At the transition-state theory on r²SCAN-D4//PBE0-D3(BJ) level, the gas-phase reaction Mo(NEtMe)6 + NH3 → Mo(NH2)(NEtMe)5 + HNEtMe (remark: not checked against measurements; the barrier from the reactants' complex may be much higher) shows a log10 of the rate per molecule in s⁻¹ under 100 Pa of the co-reactant (200 °C) of -27.2, a log10 of the rate per molecule in s⁻¹ under 100 Pa of the co-reactant (300 °C) of -22.3 and a log10 of the rate per molecule in s⁻¹ under 100 Pa of the co-reactant (400 °C) of -18.8.

At the B3LYP-D4/C-PCM with no outer waters level, aqueous [Ru(NH3)(H2O)5]⁴⁺ (octahedral, triplet) shows a bond length from Ru to ammonia of 2.045 Å, a shortest bond length from Ru to water of 1.969 Å and a longest bond length from Ru to water of 2.050 Å.

According to rev-vdW-DF2, BCl3 adsorbed on bare NiAl(110) (coverage 1.08 per nm², intact) (remark: the same calculation in r2SCAN+rVV10 missed its lab check) has an adsorption energy (negative if bound) of -0.62 eV.

At the r²SCAN on HSE06 geometries level, the Al_Zn–V_Zn center in monoclinic Ga1 In1 O4 Zn1 (P2/m) (Ga and Zn ordered in rows, charge 0, spin 1/2, about C1 symmetry, nucleus: Ga with 5 O at 1.87 to 2.17 Å, 1.9 Å from the atom with the most spin) (remark: this charge is never the stable one) shows a quadrupole coupling eQVzz/h of ⁶⁹Ga of -10.2 MHz and a net spin on the atom (in its Voronoi cell) of -0.009 electrons.

According to rev-vdW-DF2//r²SCAN+rVV10, the reaction Mo(NtBu)2(NMe2)2 → Mo(NtBu)(NMe2)2* + NtBu* (Mo(NtBu)2(NMe2)2 = bis(tert-butylimido)bis(dimethylamido)molybdenum) at a full inhibitor layer of butanethiol (bound by BuSH → C4H9* + S* + ½ H2; 2.7 per nm²) on bare tungsten(110) (A = 1.48 nm² per cell) (remark: not checked against measurements; from a constrained structure, not a true saddle; the inhibitors move aside, over an unknown barrier) has a transition-state energy (relative to the separated reactants) of 1.67 eV, an activation barrier (from the adsorbed state) of 2.41 eV and a shift of the transition-state energy by the inhibitor (inhibited less uninhibited surface, each at its best site) of 6.13 eV.

At the r²SCAN+rVV10//rev-vdW-DF2 level, NH2 overlayer on tetragonal WSi2(112) with Si termination (in-plane cell area 1.24 nm²) (remark: not checked against measurements) shows a mean formation energy per adsorbate (0.8 per nm², against NH3(g) and H2(g)) of -1.18 eV.

According to PBE0-D3(BJ)//ωB97X-D3(BJ), the gas-phase dissociative ionization e⁻ + InCl2(Me-amd) → InCl(Me-amd)⁺ + Cl + 2 e⁻ (Me-amd: N,N'-dimethylacetamidinato) (remark: not checked against measurements) has a thermochemical threshold energy at 0 K of 10.36 eV.

At the optB88-vdW//rev-vdW-DF2 level, iodine abstraction by the Si-terminated CoSi2(111) surface (SiI2N(C(CH3)(NCH(CH3)2))(CH(CH3)2)* → SiIN(C(CH3)(NCH(CH3)2))(CH(CH3)2)* + I*) (remark: not checked against measurements) shows a reaction energy (each species adsorbed separately) of -0.54 eV.

At the ωB97X-D3(BJ) level, gaseous Mo(allyl)2⁻ (quartet, anion of: bis(allyl)molybdenum) (remark: a ground state's spin is unsure) shows a shortest Mo-C distance (center to ligand) of 2.202 Å, a longest Mo-C distance (center to ligand) of 2.309 Å and an allyl-Mo-allyl angle of 180 degrees.

According to r²SCAN+rVV10, the reaction Si2H6(g) → SiH3* + SiH3* (dissociative adsorption; the two halves go to neighbouring atoms of two dimers in one row) at whichever two nearby dimer atoms give the lowest path (bare Ge and bare Ge) on clean Si(001) 2×1 surface terminated by two atomic layers of Ge (A = 2.36 nm² per surface cell) has a zero-point correction to the activation barrier (from the adsorbed state) of -0.03 eV, a zero-point correction to the transition-state energy (relative to the separated reactants) of -0.02 eV, a zero-point correction to the adsorption energy before reaction of 0.01 eV and a zero-point correction to the reaction energy (from the separated reactants to the product) of 0.04 eV.

According to hybrid DFT (HSE06), a peroxide-type STH defect (q = +2) in a-InGaZnO (In/Ga/Zn = 3/1/1) (within a few angstroms of a valence-band-edge oxygen atom, originally with one zinc neighbor at 1.93 Å and indium neighbors at 2.15, 2.22 and 2.26 Å) (remark: a learned potential made the glass; not checked against measurements, and a related check on crystals missed; one site in one model) has a transition level below conduction band (+2/0) of 1.40 eV and a transition level above valence band (+2/0) of 0.93 eV.

At the DFT (LDA) level, charge-compensated wurtzite Al0.83Sc0.17N with 4.17% of the cation sites and 4.17% of the N sites vacant (stress-free, Al38Sc8N46 SQS supercell, one configuration, monodomain) shows a piezoelectric constant e33 of 2.39 C/m², a piezoelectric constant e31 of -0.81 C/m², a piezoelectric constant e15 of -0.29 C/m² and a piezoelectric constant e31,f of a clamped film of -2.21 C/m².

According to r²SCAN on r²SCAN+rVV10 geometries, an N atom (bonded to 3 H, and to Ir of the surface) of intact adsorbed NH3 on Ir(111), with a quarter layer of O in fcc hollows (2×2) (coverage 0.98 per nm²) has a Bader charge of N (ground state) of -1.21 e, a Bader charge of N (with the core hole, counting its charge) of -1.30 e and an adsorbate's gain of Bader electrons with the core hole (which overstates the charge transfer) of 0.39.

At the transition-state theory on r²SCAN+rVV10 level, the reaction Ge2H6(g) → GeH3* + GeH3* (dissociative adsorption) at the two atoms of one dimer (bare Si and bare Si) on Si0.25Ge0.75(001) 2×1 surface with spectator H adatoms away from the reaction site (A = 2.51 nm² per surface cell) (remark: this method missed its lab check on barriers; a lower path may exist; one random arrangement of the alloy) shows a log10 of the rate of crossing the barrier in s⁻¹ (from the gas at 1 Torr, per free site, 300 °C) of 0.2, a log10 of the rate of crossing the barrier in s⁻¹ (from the gas at 1 Torr, per free site, 400 °C) of 0.4, a log10 of the rate of crossing the barrier in s⁻¹ (from the gas at 1 Torr, per free site, 500 °C) of 0.5, a log10 of the rate constant of crossing the barrier in s⁻¹ (from the adsorbed state, 300 °C) of 7.0, a log10 of the rate constant of crossing the barrier in s⁻¹ (from the adsorbed state, 400 °C) of 7.8 and a log10 of the rate constant of crossing the barrier in s⁻¹ (from the adsorbed state, 500 °C) of 8.4.

At the DFT (r2SCAN) level, the As_Si–F_O center in alpha-quartz SiO2 (charge -2, atom: F with 1 Si at 1.74 Å, part of the defect) shows a Bader charge of F (ground state) of -0.88 e.

According to PBE0-D3(BJ)/SMD//B3LYP-D4, neutral Si–Ge bond hydrolysis in Si(GeH3)F2–GeH3 (SiGe cluster model) in water (in neat water with 3 additional explicit waters, associative route) (remark: this method missed its lab check; in ωB97M-V/SMD it lies below a neighboring minimum, so is no barrier from that side) has a Gibbs energy of the third transition state relative to the separated reactants (2 H transfers, 25 °C) of 35.9 kJ/mol.